According to SevenNet-0 (machine-learned potential), CuCo₃Nb₂ [R3̄m] has an energy of formation of -0.1 eV per atom.
According to r²SCAN+SOC, molysite (FeCl₃) [R3̄] (remark: not the ground state) has a net moment of 1.2 μB per atom.
At the PET-OMat-S (machine-learned potential) level, Cd₇MgS₄Se₄ [P3m1] shows a lowest optical phonon at the zone centre (negative if imaginary) of 19.33 cm⁻¹.
At the GGA-PBEsol level, Rb2MgZn2S4 [C2/m] shows a shear modulus (Hill average) of 20.73 GPa, a Young's modulus (Hill average) of 52.26 GPa, a Poisson's ratio (Hill average) of 0.261, a longitudinal speed of sound in a polycrystal of 4.173 km/s and a transverse speed of sound in a polycrystal of 2.374 km/s.
At the r²SCAN level, Ni₄Ti₃Ge₂Si₂ [Immm] (under biaxial strain of -1% in the (001) plane) shows a density of states within about 0.4 eV of the Fermi level of 0.512 states/eV per atom, an energy relative to the unstrained cell of 3.289 meV/atom and a mean in-plane stress, positive in tension of -3.830 GPa.
At the HSE level, B₄BiAsSb₂ [Amm2] (under biaxial strain of -1.6% in the (001) plane) shows a theoretical smallest direct gap of 1.157 eV, a median energy of the optical transitions of 5.682 eV, an energy relative to the unstrained cell of 6.657 meV/atom and a mean in-plane stress, positive in tension of -3.917 GPa.
According to GGA-PBEsol, Co₃Hf₃GeSi₂ [P6̄] (lattice parameters set to Ti₃Co₃GeSi₂ values) has a density of states within about 0.2 eV of the Fermi level of 0.603 states/eV per atom.
At the r²SCAN-L level, Mo3IrN [Pm-3m] (on the lattice of Cr3IrN) shows a theoretical band gap of 0.0 eV.
At the GGA-PBEsol level, gamma-In₄Cu₉ (under an applied pressure of 5 GPa) shows a lattice constant a of 8.938 Å, a density of 9.592 g/cm³, a mean distance to the nearest neighbour of 2.519 Å, a shortest distance from Cu to its first shell of neighbours of 2.450 Å, a longest distance from Cu to its first shell of neighbours of 3.171 Å and a change in volume of -3.557 %. When In4Cu9 (cubic, P-43m) at ambient pressure is measured, a = 9.097 Å.
At the r²SCAN+SOC level, MnSrO₃ [R3̄c] (opposite spins on successive (0001) layers) shows a net moment of 0.0 μB per atom.
According to LAK, AlGaIn₂Sb₄ [R3m] (remark: doubtful: the gap is so narrow that the bands may be inverted) has a mean electron mass of 0.04 electron masses.
According to GGA-PBEsol, Sc₂TeSe [P4/mmm] (remark: without LO-TO splitting) has a top optical phonon of 260 cm⁻¹.
At the GLLB-SC level, Sr₄PBiS [I4mm] (under an applied pressure of 1 GPa) shows a mean electron mass of 0.17 electron masses.
At the r²SCAN level, Cu5Al4 [I4/mmm] (-1% uniaxial strain along [100]) shows a volume of 13 Å³ per atom.
At the r²SCAN+D3(BJ) level, C₁₇H₁₅NS₄ [P1] shows a density of 1.469 g/cm³, a mean distance to the nearest neighbour of 1.191 Å, a lattice constant a of 7.045 Å, a lattice constant b of 7.971 Å, a lattice constant c of 8.074 Å and a mean distance from the S site to its first shell of neighbours of 1.582 Å.
At the r²SCAN level, Rb₃SiH₇ [P4/mbm] (lattice parameters set to K₃SiH₇ values) shows a mean distance to the nearest neighbour of 2.006 Å and a mean distance from the Rb site to its first shell of neighbours of 2.760 Å.
At the DFT-LDA level, FeAlGe [P4/nmm] shows a volume of 14 Å³ per atom.
According to r²SCAN, BiYTl₂S₄ [P2/m] (lattice parameters set to K₂YBiS₄ values) has an elastic Debye temperature of 224.9 K.
At the HISS level, GaFeMnMo [P4̄3m] shows a theoretical smallest direct gap of 0.296 eV.
According to r²SCAN, V₂Ti₂C₃N [R3̄m] has a lattice constant a of 2.980 Å, a lattice constant c of 29.12 Å, a density of 5.509 g/cm³ and a mean distance to the nearest neighbour of 2.099 Å.
According to HSE06+D3(BJ), Pt₃HfSe₆Te₂ [P3m1] has a density of states within about 0.4 eV of the Fermi level of 0.186 states/eV per atom.
At the MACE-MPA-0 (machine-learned potential) level, BiSm₂O₂ [I4/mmm] shows a volume of 22 Å³ per atom.
At the r²SCAN level, Al₃Co₆MoNb₂ [P4/mmm] (remark: doubtful: it includes the strain energy of another functional's geometry) shows an energy of formation of -0.2 eV per atom.
According to r²SCAN, ZrSn₃O [Pm3̄m] has a density of 7.545 g/cm³, a mean distance to the nearest neighbour of 2.530 Å, a lattice constant a of 4.672 Å and a mean distance from the Sn site to its 2 nearest neighbours of 2.336 Å.
According to PET-OMAD-S (machine-learned potential), PbCu₂S₃ [Cc] has an energy of formation of -0.3 eV per atom.
At the PET-OMat-S (machine-learned potential) level, Fe₄USi₄ [I4/m] (under biaxial strain of +1.2% in the (001) plane) (remark: not the ground state) shows a volume of 14 Å³ per atom.
According to GGA-PBEsol, ScMnGe [Pnma] has a volume of 16 Å³ per atom.
According to LDA (VWN), Ru₂Ta₃ [R3̄m] has a density of states within about 0.2 eV of the Fermi level of 1.003 states/eV per atom.
At the GGA-PBEsol level, TiIn₂RbCl₆ [R3] (under biaxial strain of +0.75% in the (0001) plane) shows a strain normal to the (0001) plane of -1.653 %.
At the MS2 level, Sr2SnH8 [C2/m] (remark: doubtful: it includes the strain energy of another functional's geometry) shows an energy of formation of -0.2 eV per atom.
At the r²SCAN+rVV10 level, WCl₆ [P3̄1m] shows a theoretical band gap of 1.7 eV.
According to r²SCAN, Ba2PH [P4/nmm] has a hole mass (harmonic mean over directions) of 0.498 m_e, a shear modulus (Hill average) of 12.70 GPa, a Young's modulus (Hill average) of 34.19 GPa, an elastic constant C11 of 46.79 GPa and an elastic constant C12 of 41.59 GPa.